Computed values

Q: What does r2SCAN give for Ta4C (No. 141)?
A: The calculated bandgap energy is 0.00 eV.

Task: estimate the LDA result for gamma-CuBr (remark: doubtful: the pseudopotential, basis or grid may have caused an error).
Answer: calculated bandgap energy 0.93 eV
When CuBr (F-43m) is measured, the band gap is 3.05 eV (zinc blende, 298 K).

Task: estimate the r2SCAN result for NbCu4 (No. 87).
Answer: softest optical mode frequency at q = 0 (negative if unstable) 130.5 cm-1

Task: estimate the optB88-vdW result for VCu3 (No. 221).
Answer: ΔE_f 0.25 eV per atom